Calculated properties

When SiO2 (amorphous) is measured, the electron mass is 0.5 m_e (film, tunnelling effective mass, thermally grown thin oxide, Fowler-Nordheim tunnelling). With DFT (PBE), we obtain for beta-quartz SiO2 ((10-10)-plane biaxial strain: +0.8%) an effective mass of electrons of 0.52 m_0. With DFT (PBEsol), we obtain for Mg2CdZnO4 (P4mm, no. 99) an effective mass of electrons of 0.24 m_0. With PBE+D3(BJ), we obtain for AlPS2Te2 (C2) an effective mass of electrons of 0.53 m_0. With rev-vdW-DF2, we obtain for h-BN (P63/mmc) (+1% uniaxial strain along [11-20]) an effective mass of electrons of 0.53 m_0.